- Ca2ScPd3 in P4/mmm: r2SCAN meta-GGA cell parameter a 3.387 Å, unit cell dimension c 10.60 Å, density 6.067 g/cm³, nearest-neighbor distance averaged over all atoms 2.908 Å, min. internuclear distance 2.819 Å
- HfCoSn in P-62c, neutral Sn-on-Co antisite defect (10-fold site), 36-atom cell: r2SCAN meta-GGA density of electronic states g(E) within roughly 0.4 eV on either side of the Fermi level 0.373 states/eV per atom
- Fr2TaSCl5 in I4mm, neutral Cl self-interstitial, 36-atom cell: DD-r²SCANH (remark: doubtful) theoretical maximum bandgap in the neighbourhood of the Fermi energy 3.041 eV, theoretical energy gap between occupied and unoccupied states 3.041 eV
- Ga2NP, (110)-oriented film, about 9 Å thick (on the ordered crystal's own axes): DFT (PBEsol) ionisation energy 5.38 eV
- Ti3MoIr2 in Cmmm, (100) surface plane, 6.5 Å film: r2SCAN meta-GGA density of electronic states g(E) within roughly 0.2 eV on either side of the Fermi level 0.822 states/eV per atom
- TeSe2, Ta atom occupying a Te lattice site in a sheet, 1 in 16: DFT (PBEsol) (remark: doubtful) energy of substitution -2.13 eV
- TaNb2Mo3 in Cmmm, (010) surface, 6.9 Å film: r2SCAN meta-GGA specific surface energy 2.74 J m⁻²
- RhZn2Ga in P63/mmc, (11-20) surface plane, 10.4 Å film: r²SCAN+SOC (remark: doubtful: it includes the strain energy of another functional's geometry) specific surface energy 1.26 J m⁻²
- CrInSe3 in Cmc21: rev-vdW-DF2 reciprocal of the direction-averaged inverse hole effective mass 0.400 m_0, maximum site-projected spin moment 2.957 Bohr magnetons
- Sc2VPt9 in P4/mmm, neutral interstitial C atom, 24-atom cell: TASK (remark: doubtful) cell spin magnetic moment 2.238 Bohr magnetons
- FeGa3 (iron trigallide) in P42/mnm, Hf atom occupying a Ga lattice site (2-fold site), 1 in 24: DFT (PBEsol) energy of substitution 0.63 eV
- BaPtAuBi2 in P21/m, (100) surface plane, 10.0 Å film: HSE06 hybrid DFT (remark: doubtful: it includes the strain energy of another functional's geometry) specific surface energy 0.55 J m⁻²
- MgPtO3 in R3c, Cu atom occupying a Mg lattice site, 1 in 8: DFT (PBEsol) R(589 nm) 40.60 %, refractive index at 589 nm 4.071, refractive index at 193 nm 1.252, extinction coefficient k at 193 nm 1.105
- Y3Zn in P4/mmm, Ga atom occupying a Zn lattice site, 1 in 8: HSE06 hybrid DFT density of electronic states g(E) within roughly 0.4 eV on either side of the Fermi level 0.966 states/eV per atom
- SiBiTe3, neutral Te-on-Bi antisite defect in a sheet, 30-atom cell: HSE06+SOC (remark: doubtful) ionisation energy 4.68 eV
- NbW2S3Te2Se in Cm: HSEsol theoretical bandgap 0.00 eV